Q: What does ωB97M-V//PBE0-D3(BJ) give for the gas-phase reaction Ni(CO)3(PF3) → Ni(CO)2(PF3) + CO (remark: this method missed its lab check; unsure, as CCSD(T) disagrees)?
A: The bond dissociation enthalpy at 298 K is 108.6 kJ/mol, the ΔG_rxn at 298 K and 1 bar is 58 kJ/mol, the ΔG_rxn at 500 K and 1 bar is 23 kJ/mol and the ΔG_rxn at 700 K and 1 bar is -11 kJ/mol.